Computed values

crystal & theory & smallest principal value of the plasma frequency tensor [eV] & maximum directional plasma frequency ω_p,max [eV] & Fermi velocity (RMS average) [10⁵ m/s] & product of bulk resistivity and electron mean free path [10⁻¹⁶ Ω m²] & ρλ along the best axis [10⁻¹⁶ Ω m²] & product of bulk resistivity and mean free path along the least favourable axis [10⁻¹⁶ Ω m²] \\
\hline
TiN & r2SCAN & 7.86 & 7.86 & 7.40 & 6.0 & 6.0 & 6.0 \\